[r2SCAN+rVV10] AgIn5S8 (space group P-42m): Bader volume averaged over Ag sites = 22.2 Å3, Bader volume averaged over In sites = 18.9 Å3, Bader volume averaged over S sites = 29.4 Å3
[r2SCAN] Ta2NiPt (space group P4mm): Bader volume averaged over Ta sites = 14.9 Å3, Bader volume averaged over Ni sites = 12.9 Å3, Bader volume averaged over Pt sites = 19.3 Å3
[r2SCAN+rVV10] CsHI (space group Immm): Bader volume averaged over Cs sites = 41.7 Å3, Bader volume averaged over H sites = 9.9 Å3, Bader volume averaged over I sites = 62.9 Å3
[r2SCAN] Gd4PdGa12 (space group Im-3m): Bader volume averaged over Gd sites = 17.6 Å3, Bader volume averaged over Pd sites = 20.9 Å3, Bader volume averaged over Ga sites = 19.0 Å3
[r2SCAN] Ni4AuGa3 (space group P4/mmm): Bader volume averaged over Ni sites = 11.6 Å3, Bader volume averaged over Au sites = 18.1 Å3, Bader volume averaged over Ga sites = 11.7 Å3
[r2SCAN+rVV10] sulfuric anhydride (SO3) (space group P21/c): Bader volume averaged over S sites = 4.2 Å3, Bader volume averaged over O sites = 15.5 Å3
[r2SCAN+rVV10] CaLaAu2Sb2 (space group P63/mmc): Bader volume averaged over Ca sites = 15.2 Å3, Bader volume averaged over La sites = 21.7 Å3, Bader volume averaged over Au sites = 27.1 Å3, Bader volume averaged over Sb sites = 32.8 Å3
[r2SCAN] V3W4Cr (space group P4/mmm): Bader volume averaged over V sites = 10.0 Å3, Bader volume averaged over W sites = 18.2 Å3, Bader volume averaged over Cr sites = 11.0 Å3
[r2SCAN] calcium diselenite (CaSe2O5) (space group Pbcn): Bader volume averaged over Ca sites = 12.2 Å3, Bader volume averaged over Se sites = 16.2 Å3, Bader volume averaged over O sites = 17.2 Å3
[r2SCAN] Al2Te4O11 (space group P21/c): Bader volume averaged over Al sites = 3.2 Å3, Bader volume averaged over Te sites = 19.5 Å3, Bader volume averaged over O sites = 14.5 Å3
[r2SCAN] CaHfNbIr2 (space group I-4m2): Bader volume averaged over Ca sites = 14.1 Å3, Bader volume averaged over Hf sites = 15.0 Å3, Bader volume averaged over Nb sites = 16.6 Å3, Bader volume averaged over Ir sites = 30.2 Å3
[r2SCAN] CrRh2Al8 (space group Immm): Bader volume averaged over Cr sites = 17.7 Å3, Bader volume averaged over Rh sites = 32.5 Å3, Bader volume averaged over Al sites = 9.9 Å3